Calculated properties

amorphous Si2N2O terminated with 1.7 NH2, 3.4 OH and 3.4 NH groups per nm², etch step (*O)Si(OH)3 + H2O(g) + H2O(g) → *OH + H2O(g) + Si(OH)4(g) (H2O breaking the last Si-O back bond, with a second H2O as the proton's relay; once the site has reacted with 2 H2O), at the Si that starts bonded to O at 1.62, O at 1.63, O at 1.63 and O at 1.68 Å, whose 1.68 Å bond breaks, 1.18 nm² cell by r2SCAN+rVV10 (remark: its edge-sharing tetrahedra may be unusually reactive; one patch of a glass that a learned potential made; one site of one small amorphous model; the surface is metastable, as it has a lower form) -> highest occupied energy level of the slab relative to vacuum after the reaction step and removal of any gaseous product -5.48 eV, lowest unoccupied eigenvalue of the reacted slab, referenced to the vacuum level, with no gas-phase products present -1.05 eV, change in perpendicular dipole moment per cell from the starting surface to the end of the step (positive towards the vacuum, any evolved gas removed) -0.01 e Å
gas-phase oxidative addition of H2S to RhH(CO)3 to form RhH2(SH)(CO)3 by r2SCAN-D4//ωB97X-D3(BJ) (remark: the same calculation in ωB97M-V missed its lab check on transition metals' reaction enthalpies; the path may end in a higher isomer of the product) -> enthalpy of reaction at 298 K -20.6 kJ mol⁻¹
otherwise bare Si(001)-2×1, band of the C-H stretch of CH bonded to three Si (one mode per cell) at the reacting site before the step Cl* + H* → HCl(g) (at the two atoms of one dimer (Si-Cl and C-H)), 2.4 nm² cell by PBEsol -> mean bond distance of the stretching bonds 1.111 angstrom
β-Si3N4(0001) (NH2: 6.0 nm⁻², NH: 6.0 nm⁻²), band of the wag of NH2 bonded to Hf and Si (the lower in wavenumber of 2 such; one mode per cell) at the reacting site before the step N-HfCl(NH2)2* + NH3 → N-Hf(NH2)3* + HCl (earlier: HfCl4 binds at N-H and loses Cl as HCl, then NH3 replaces the grafted group's Cl with NH2, releasing HCl (twice)), 1.5 nm² cell by r2SCAN+rVV10 -> proportion of the band due to the named motion 70 %
a-In-Ga-Zn-O (In:Ga:Zn = 2:1:1) containing an O_i defect, mean over sites by DD-PBE0 (remark: a learned potential made the glass; not checked against measurements; it may sooner change its charge at most sites; a lower hop is often missed) -> lowest single-hop barrier (charge -2, the spare oxide ion moves on) 0.93 eV, lowest single-hop barrier (charge 0, the O-O bond passes to another pair of O) 1.46 eV
HfO2(-111) (monoclinic), bare then modified, O ⟶ 2 Cl at 0.8 nm⁻², recoil ejection of HfCl2 from the surface, kick along the outward normal to the group HfCl2 as a whole with ligands that it shared with its neighbours, which has 5 Hf-O and 3 Cl-Hf bonds to the surface and whose Hf lies 1.77 Å below the highest atom, 1.31 nm² cell at 0 K, one trajectory after a recoil of 17.1 eV, the departing fragment being the kicked atoms with any ligands that hung on them, less any that have broken away by r2SCAN molecular dynamics (remark: may be off, as the trajectory didn't conserve energy well) -> magnetic moment within the departing fragment's atomic spheres at 167.02 fs 0.00 μ_B, magnetic moment within the departing fragment's atomic spheres at 238.08 fs 0.00 μ_B, magnetic moment within the departing fragment's atomic spheres at 337.06 fs 0.00 μ_B, magnetic moment within the departing fragment's atomic spheres at 457.06 fs 0.00 μ_B
bare m-WO3(001) surface, ordered monolayer of the phosphonic acid C11H23O3P (R-PO(OH)2 → RPO3H* + H*, R = undec-10-enyl, H* on a surface anion), 3.69 molecules per nm², 2 per cell by BEEF-vdW on rev-vdW-DF2 geometries (remark: not checked against measurements; protons moved, so the layer isn't quite the equation's product) -> energy of reaction per attached molecule starting from the unfunctionalised substrate and the gas (negative if downhill) -2.02 eV
the aqueous oxidation of the Si-Si bond of Si(OH)3-SiH2CH3 (a cluster model of carbon-doped silicon) by peracetic acid, 3 further explicit waters, etchant at 1 mol/L, multistep oxidation by r2SCAN-D4/SMD//B3LYP-D4 (remark: this method missed its lab check; the change with temperature is unreliable) -> log10 of the per-bond transition state theory rate in s⁻¹ at 80 °C in 1 M etchant 1.8
rutile titanium(IV) oxide (P4_2/mnm), complex of a F atom occupying an O lattice site and an Al atom occupying a Ti lattice site, charge -1, spin 1/2, about C1 symmetry, nucleus: O with 3 Ti at 1.88 to 2.04 Å, 2.04 Å from the atom with the most spin, mean of 2 alike by r2SCAN on HSE06 geometries -> ¹⁷O NQCC 1.23 MHz, atomic spin population (Voronoi partitioning) 0.009 electrons
monoclinic ordered Sc0.125Al0.875N (Cm), Ir atom occupying an Al lattice site, an ordered alloy, on the 2a site with 4 N neighbours at a mean 1.91 Å by r2SCAN with HSE06 band edges (remark: spin-orbit coupling matters here, and is left out; less sure for a partly filled d or f shell; a charge may not be stable; an unsure finite-size correction; the host's gap may be too narrow) -> charge-state transition level (-3/-4) referenced to the VBM 5.22 eV, charge-state transition level (-3/-4) under the CBM 0.13 eV
anion-substituted wurtzite AlN with 2.08 C and 2.08 O atoms per 100 anion sites, stress-free, Al48CN46O cell, uniform polarization reversal through the layered hexagonal structure by HSE06 on r2SCAN+rVV10 geometries -> calculated band gap (at the transition state) 4.56 eV
single H atom inserted into amorphous W4N, mean over cells, without zero-point energy by r2SCAN (remark: not checked against measurements; for H in metallic glasses such barriers are mostly above the measured ones; a learned potential made the glass) -> activation energy for permeation per atom relative to H2 gas 0.71 eV, activation energy for diffusion Q_d 0.94 eV